| Formula | Symmetry | System | Theory | Remark | Mean lattice thermal conductivity at 300 K by the Boltzmann equation in a learned potential [W/(m K)] | Lattice thermal conductivity in its best direction at 300 K by the Boltzmann equation in a learned potential [W/(m K)] | Mean lattice thermal conductivity with one isotope of each element at 300 K by the Boltzmann equation in a learned potential [W/(m K)] |
|---|---|---|---|---|---|---|---|
| Br6NiSn | P-31c | temperature: 300 | Boltzmann equation in PET-OMat, on a structure that the potential relaxed and DFT didn't | without scattering by spins | 2.34 | 3.46 | 2.35 |